DFT results

* c-Si, Al_{Si}–Au_{Si} complex, charge +1, spin 1/2, about Cs symmetry, nucleus: Si with 3 Si at 2.34 to 2.36 Å and 1 Au at 2.42 Å, with the most spin: r2SCAN on HSE06 geometries (remark: the isotropic part lacks core polarization) isotropic ²⁹Si hyperfine coupling a -58.9 MHz, axial ²⁹Si hyperfine coupling b (A∥ = a + 2b) -24.9 MHz
* β-Si3N4 (space group P63/m), Mn on Si's site, charge +1, spin 1, about Cs symmetry, nucleus: Si with 4 N at 1.72 to 1.78 Å, 3.02 Å from the atom with the most spin: PBEsol on HSE06 geometries (remark: the isotropic part lacks core polarization) isotropic ²⁹Si hyperfine coupling a -8.73 MHz, axial ²⁹Si hyperfine coupling b (A∥ = a + 2b) -1.01 MHz
* 4H-SiC, Al_{Si}–O_{i} complex, 4H polytype, charge 0, spin 1/2, on the quasi-cubic site of Si, about Cs symmetry, nucleus: Si with 4 C at 1.87 to 1.89 Å, 4.48 Å from the atom with the most spin, mean of 2 alike: DD-PBE0 on HSE06 geometries (remark: the isotropic part lacks core polarization) isotropic ²⁹Si hyperfine coupling a -10.7 MHz, axial ²⁹Si hyperfine coupling b (A∥ = a + 2b) -1.48 MHz